crystal  symmetry  theory  remark  magnetization M [μB per atom]
orthorhombic MnO₂  Pbcn  r2SCAN meta-GGA  -  0.00
tetragonal CCo₂N₃  P4̄m2  r2SCAN meta-GGA  -  0.00
monoclinic InO₄Os  P2₁/c  r2SCAN meta-GGA  -  0.00
monoclinic AgInO₈Se₂  C2/m  r2SCAN meta-GGA  -  0.00
monoclinic Al₂CoFe  P2/m  r2SCAN meta-GGA  -  0.00
tetragonal IrSbZn₂  P4₁2₁2  r2SCAN+rVV10  -  0.00
tetragonal Cs₂MgTe₂  P4₂/mcm  r2SCAN+rVV10  -  0.00
CuNiCoSnS4  Pc  r2SCAN+rVV10  -  0.00
monoclinic Be₂Br₆Pd  C2/m  optB86b-vdW  -  0.00
orthorhombic Ag₃O₄V  P2₁2₁2  r2SCAN meta-GGA  -  0.00
CoSn2O6  P21  r2SCAN+U+rVV10  -  0.06
orthorhombic MoNb₁₂Sn₃  Pmmm  r2SCAN meta-GGA  -  0.00
KNa2LiGe2Si2  Pnma  r2SCAN meta-GGA  -  0.00
Cs2RbK6P3  Pmmn  LAK  -  0.00
FeCo2Pd2Pt  Amm2  r2SCAN meta-GGA  -  1.33
LiTa3N4  Pmma  r2SCAN meta-GGA  -  0.00
triclinic Cu₂Mo₂Te₅  P1  r2SCAN+rVV10  -  0.00
monoclinic Ga₃S₄  P2₁/c  r2SCAN+rVV10  -  0.00
tetragonal FeRuY₂  I4/mmm  r2SCAN meta-GGA  -  0.00
orthorhombic F₇GaPd  C222₁  r2SCAN+rVV10  -  0.00
cubic Ca₂Cu₃Mn₃O₂₄Tc₈  Pm3̄  r2SCAN+U  the magnetic order is undecided  0.15
triclinic FSV  P1̄  r2SCAN+rVV10  the magnetic order is undecided  0.67
rhombohedral Ba₃P₄Sc₂  R3̄m  r2SCAN meta-GGA  the magnetic order is undecided  0.05
orthorhombic CoMnO₄Ti  Imma  r2SCAN+U  -  0.29